DFT results

When Ga3AlP3Sb (P3m1) is calculated with DFT-LDA, the volume is 22.0 Å³/atom.